Computed values

At the r²SCAN level, an O atom (bonded to 1 In and 2 Ga; 3.20 Å from the defect) at an O vacancy holding one H (charge -1; as H on metal; the missing O was bonded to 1 In and 2 Ga; nearest metals In at 1.5 Å, Ga at 2.1 Å, Ga at 2.1 Å, In at 3.2 Å and Ga at 3.4 Å) in In-Ga-O in the amorphous phase (In:Ga at. ratio 2:1) (remark: such values missed their lab check; a learned potential made the glass; the structure isn't a minimum in HSE06; it may ionize in a larger cell; metals trap two of the electrons, and in HSE06 such forms are almost never as stable as charge +1) shows a quadrupole coupling C_Q of ¹⁷O of 5.35 MHz and a field-gradient asymmetry η of 0.63.
At the RPBE//r2SCAN+rVV10 level, the reaction BH3(g) + Cl* → BH2* + HCl(g) (exchange with a surface group; the two bonds swap partners) at a surface Si atom on chlorine-terminated Si(111) surface (surface supercell of 1.15 nm²) (remark: not checked against measurements) shows a reaction energy (from the separated reactants to the separated products) of 0.57 eV.
According to harmonic transition-state theory on optB88-vdW//rev-vdW-DF2, the elementary step MoF<sub>6</sub>* → MoF<sub>5</sub>* + F* on the Si termination of tetragonal MoSi<sub>2</sub>(112) at 7.3 nm⁻² H precoverage (A = 1.24 nm²) (remark: the same calculation in rev-vdW-DF2 missed its lab check on clean surfaces' barriers; the surface itself rearranges; the layer rearranges into a higher form than its reference, and a lower one may exist; any barrier to entering the layer is left out; the saddle is mainly another motion than the bond's breaking; may be too fast, as any rise to the separated fragments isn't counted) has a log10 of the reaction probability per collision from the gas (300 °C, if the layer doesn't block it) of 0.0.
At the optB88-vdW//rev-vdW-DF2 level, scission of Al(CH<sub>3</sub>)<sub>2</sub>ClF* into Al(CH<sub>3</sub>)ClF* and CH<sub>3</sub>* on Al-terminated ZrAl<sub>3</sub> (110) in the D0₂₃ (ZrAl3-type) structure (remark: the same calculation in rev-vdW-DF2 missed its lab check) shows an activation barrier from the adsorbed reactant of 0.95 eV.
According to RPBE//r2SCAN+rVV10, the reaction N-H* + WCl5 → N-WCl4* + HCl (first ligand exchange) on β-Si3N4(0001) with 6.0 NH2 and 6.0 NH per nm² (1.50 nm² cell) (remark: r2SCAN+rVV10 missed its lab check on barriers; a lower path may exist) has an activation barrier (largest rise from a minimum to a saddle) of 0.66 eV.
At the r²SCAN level, diffusion of the Si self-interstitial along the coincidence interface of B20 CoSi(001) with Ti(0001) (6:15 lattice match, 0° rotation, strains of 3.4% and -0.5% in Ti) (remark: this method missed its lab check; an idealized interface; metastable, as the host can rebuild around the defect; the host has moments that may be an artifact; not relaxed in its magnetic state; may depend on the cell's width; the defect's lowest form includes an antisite, and might come apart; r2SCAN probably overstates its magnetism; the interface was relaxed in a higher electronic state) shows a migration barrier in the easiest direction minus the bulk's of 1.88 eV and a migration barrier in the easiest direction minus the bulk's, plus the segregation energy of -4.04 eV.
According to ωB97M-V/SMD//B3LYP-D4, the aqueous cleavage of the Si-C bond of Si(OH)F2-CH2SiH3 (a cluster model of SiC or SiCO) by water (helped by ethylenediamine) (explicit solvation by 3 further H2O, 1 mol dm⁻³ etchant, by an associative mechanism) (remark: this method missed its lab check) has a gas-phase electronic part of the Gibbs energy barrier at 25 °C of 175.5 kJ/mol, a continuum solvation part of the Gibbs energy barrier at 25 °C of -38.4 kJ/mol, a zero-point part of the Gibbs energy barrier at 25 °C of -6.0 kJ/mol, a thermal enthalpy part of the Gibbs energy barrier at 25 °C of -0.6 kJ/mol and an entropic (-TΔS) part of the Gibbs energy barrier at 25 °C of 0.8 kJ/mol.
At the RPBE on r2SCAN geometries level, one impact of a neutral 5 eV F atom on ML MoS<sub>2</sub> (incident along the normal, aimed at a point 0.1 Å from the highest Mo atom, on a line that passes 1.77 Å from S at the top and 1.80 Å from S at the top, slab at 0 K, at the moment of the greatest force on the projectile) (remark: not checked against measurements; one trajectory, not a mean) shows a potential energy (relative to the slab at rest and the projectile far away) of 3.03 eV.
According to RPBE//rev-vdW-DF2, the reaction 5 MoO2Br2(g) + 8 SiHCl3(g) + 18 H2(g) → Mo5Si3(s) + 5 SiBr2(g) + 24 HCl(g) + 10 H2O(g) (remark: this method missed its lab check, putting depositions too far uphill) has an electronic reaction energy of 17.76 eV, a reaction free energy with each gas at 1 bar (200 °C) of 12.74 eV, a reaction free energy with each gas at 1 bar (300 °C) of 11.38 eV and a reaction free energy with each gas at 1 bar (400 °C) of 10.06 eV.
At the RPBE//rev-vdW-DF2 level, the surface step Ir(acac)(CO)<sub>2</sub>* → Ir(acac)(CO)* + CO* on B-precovered Ir(111) (23.0 B/nm²) (1.61 nm² cell, acac: acetylacetonate) (remark: the layer has a lower arrangement that the search missed; the barrier may be far too high, as the path may not begin at the reactant's lowest pose; the surface itself rearranges; the search may have missed a lower arrangement of the layer; it binds differently on the clean surface) shows an energy of the transition state less that on the clean surface, both relative to the gas of -0.11 eV.
At the PBEsol on HSE06 geometries level, Mn at the Si position in sinoite (Si<sub>2</sub>N<sub>2</sub>O) (charge -1, spin 2, about C1 symmetry, nucleus: Si with 1 O at 1.64 Å and 3 N at 1.67 to 1.74 Å, 3.13 Å from the atom with the most spin) (remark: the isotropic part lacks core polarization) shows an isotropic ²⁹Si hyperfine coupling a of -6.25 MHz and an axial ²⁹Si hyperfine coupling b (A∥ = a + 2b) of -0.54 MHz.
At the HSE06 ΔSCF on r2SCAN+rVV10 geometries level, an F atom (bonded to Ge of the surface; 0.7 Å above the adsorbate-free surface's top heavy atom) of reacted ClF3 (split into ClF (on H) and 2 × F (on Ge)) on H/Ge(100)-(2×1) (1 ML, one H per dimer atom) (at a coverage of 0.78/nm²) (remark: other products may be lower) shows a core-level F 1s binding energy (from the vacuum level of the adsorbate-free surface, calibrated to one measured line) of 689.02 eV.
At the TASK on r2SCAN geometries level, GaP (F-43m) with Ge on 1.56% of the Ga sites (3.9×10²⁰ cm⁻³) (periodic array of neutral dopants, at the undoped r2SCAN lattice, no spin-orbit coupling) (remark: not checked against measurements; its carriers are neither clearly free nor bound) shows an energy of the conduction valley at L relative to the band edge (undoped host) of 0.232 eV and an energy of the conduction valley at Γ relative to the band edge (undoped host) of 0.797 eV.
According to r2SCAN-D4/SMD//B3LYP-D4 with no outer waters, the formation of [Zr(C<sub>4</sub>H<sub>5</sub>NO<sub>4</sub>)(OH)<sub>2</sub>(H<sub>2</sub>O)<sub>2</sub>] from [Zr(OH)<sub>4</sub>(H<sub>2</sub>O)<sub>2</sub>] and C<sub>4</sub>H<sub>7</sub>NO<sub>4</sub> in aqueous solution with release of 2 H<sub>2</sub>O (ligand, in any protonation state: iminodiacetate) (remark: not checked against measurements, and ωB97M-V/SMD's mean absolute error on binding constants is 9.3 log units) has a log10 of the equilibrium constant at 25 °C of 13.5.
According to RPBE//rev-vdW-DF2, an adlayer of CN on Al/Ru-terminated RuAl(110) (1.01 nm² cell) (remark: not checked against measurements) has a mean formation energy per adsorbate (10.9 per nm², against CH4(g), NH3(g) and H2(g)) of 3.17 eV and a mean formation energy per adsorbate (11.8 per nm², against CH4(g), NH3(g) and H2(g)) of 3.37 eV.
According to r2SCAN with half a core hole, an O atom (neighbours Ga at 1.83 Å (which has 4 O), Zn at 1.92 Å (4 O), Zn at 1.92 Å (4 O); 3.45 Å from the defect) at an O vacancy (charge +2; the missing O was bonded to 4 Zn; nearest metals Zn at 2.2 Å, Zn at 2.5 Å, Zn at 2.6 Å, Ga at 3.3 Å and Ga at 3.6 Å) in amorphous oxide with a metal composition of In:Ga:Zn = 1:1:2 (broadened by 1 eV, energy scale aligned to the experimental peak of ZnO) (remark: such values missed their lab check; a learned potential made the glass) has an onset of the O K-edge absorption (where the cross-section reaches 0.25 Mb) of 532.08 eV, a centroid of the O K-edge absorption (over 528 to 548 eV) of 538.94 eV, a peak energy of the O K-edge absorption (1st of 2 peaks) of 536.0 eV and a peak energy of the O K-edge absorption (2nd of 2 peaks) of 546.5 eV.
According to HSE06 ΔSCF on r2SCAN geometries, a hydroxyl's O at interstitial H (charge -1; with two electrons trapped on metals) in amorphous oxide with a metal composition of In:Ga:Zn = 2:1:1 (remark: a learned potential made the glass; without the cell's charged background, about 0.2 eV higher per unit of positive charge; most sites may ionize in a larger cell; some sites aren't minima in HSE06; most sites include a lasting rearrangement of the glass; most sites are probably less stable than at charge +1) has a core-level O 1s binding-energy shift (relative to its element's mean in the defect-free film, mean over the 4 sites where it's bonded to 1 In, 1 Ga and 1 Zn) of 1.83 eV and a core-level O 1s binding-energy shift (relative to its element's mean in the defect-free film, mean over the 4 sites where it's bonded to 1 In and 2 Zn) of 0.67 eV.
At the r2SCAN ΔSCF on r2SCAN+rVV10 geometries level, an O atom (in CH3O; bonded to C, and to In of the surface) of the adsorbed product of the step MeOH → OMe* + H* (MeOH dissociates at a bond to H) on bare InP(110) (coverage 0.68 per nm²) (remark: not checked against measurements; the product may have lower forms) shows a core-level O 1s binding-energy shift (relative to O bonded to H and C in gaseous MeOH) of -4.56 eV, an initial-state part of the O 1s shift (relative to O bonded to H and C in gaseous MeOH) of -1.15 eV and a final-state (screening) part of the O 1s shift (relative to O bonded to H and C in gaseous MeOH) of -3.41 eV.
According to r2SCAN molecular dynamics, a recoiling F atom in AlF<sub>3</sub> (α-AlF<sub>3</sub>, recoil atom with 2 Al neighbours, 176 atoms, 0 K, launched along [-0.81 -0.19 1 0.1] at 79° to the nearest bonded neighbour, passing 0.8 Å from the F atom 3.3 Å along the track, one 35.7 eV trajectory) has a potential energy over the perfect crystal's (at 2.95 fs) of 1.19 eV, a potential energy over the perfect crystal's (at 4.14 fs) of 2.24 eV, a potential energy over the perfect crystal's (at 5.94 fs) of 4.43 eV, a potential energy over the perfect crystal's (at 9.07 fs) of 9.08 eV, a potential energy over the perfect crystal's (at 13.95 fs) of 17.62 eV and a potential energy over the perfect crystal's (at 20.49 fs) of 15.99 eV.
According to r²SCAN, a Si dangling bond (backed by three Si, a centre of the Pb family) near the interface of SiO<sub>2</sub>/Si<sub>0.75</sub>Ge<sub>0.25</sub>(110) strained to Si (0.7 Å into the Si0.75Ge0.25 from interface 2, total charge 0, reaction: Si-H + H2O → Si-OH + H2) (remark: one path at one site in one model; the bonds that change differ from those named; the products have a lower arrangement; not checked against measurements) has a reverse barrier of 0.97 eV.
According to HSE06 band edges on the r2SCAN+rVV10 line-up, a shorted capacitor of polar (Pca21) Hf0.5Zr0.5O2 (001) between Mo(110) electrodes (8 cation planes thick, ordered alloy, bcc Mo strained to fit the film, abrupt single-domain model, polarization counted from cubic fluorite, with Zn in place of all the outermost cations and 1 O removed for each outermost cation at its top interface, polarized toward the top interface) (remark: this method missed its lab check; the film became distorted at an interface) has an electron barrier (interface that the polarization points away from) of 2.06 eV, an electron barrier (interface that the polarization points toward) of 2.10 eV, a hole barrier (interface that the polarization points away from) of 3.67 eV and a hole barrier (interface that the polarization points toward) of 3.62 eV.
At the PBEsol (partly with r2SCAN force constants) + T-matrix level, La at the In position in GaInZnO<sub>4</sub> (R3m, no. 160) (ordered cell, neutral defect) (remark: not checked against measurements; the real, disordered material conducts heat much less well) shows a lowest resonant phonon-scattering frequency (sharp or broad, from the scattering phase shifts) of 1.8 THz.
According to r2SCAN (VASP), Cu on Au's site at the coherent twin boundary on (111) in Au (Fm-3m, no. 225) (bulk site taken as the zero of energy) (remark: not checked against measurements) has a site energy (0.0 Å from the fault's middle, in hexagonal stacking) of 0.016 eV, a site energy (2.4 Å from the fault's middle, in cubic stacking) of 0.010 eV and a site energy (4.8 Å from the fault's middle, in cubic stacking) of -0.001 eV.
According to PBEsol on HSE06 geometries, vanadium at the Si position next to P at the C position in 4H-SiC (4H, q = 0, S = 1, kk configuration (quasi-cubic C and Si sites), C3v symmetry) has a net spin on all the C atoms of 0.19 electrons, a net spin on all the P atoms of 0.04 electrons, a net spin on all the Si atoms of 0.24 electrons and a net spin on all the V atoms of 1.52 electrons.